First-principles data

Task: estimate the PBEsol on HSE06 geometries result for Cl on O's site next to Li on Ga's site in beta-Ga2O3 (space group C2/m) (charge +1, spin 1, on the Ga site with 4 O at a mean 1.84 Å and the O site with 3 Ga at a mean 1.91 Å, about Cs symmetry).
Answer: combined contribution of all chlorine atoms to the net spin magnetisation 0.03 electrons, combined contribution of all gallium atoms to the net spin magnetisation -0.03 electrons, combined contribution of all lithium atoms to the net spin magnetisation -0.01 electrons and combined contribution of all oxygen atoms to the net spin magnetisation 2.00 electrons

Task: estimate the PBEsol on HSE06 geometries result for Cl substituting for O adjacent to N substituting for O (ClO–NO) in monoclinic O2Zr (+3 charge state, spin-1/2, at O sites with 3 and 3 Zr neighbors at average distances of 2.09 and 2.09 Å respectively, near-C1 symmetry).
Answer: combined contribution of all chlorine atoms to the net spin magnetisation 0.01 electrons, combined contribution of all nitrogen atoms to the net spin magnetisation 0.69 electrons, combined contribution of all oxygen atoms to the net spin magnetisation 0.28 electrons and combined contribution of all zirconium atoms to the net spin magnetisation 0.03 electrons